{"formula": "HfCuSiAs", "sg": "P4/nmm, no. 129", "case": "(100)-oriented surface, film thickness 5.4 Å", "xc": "GGA-PBEsol", "electron work function [eV]": 4.70}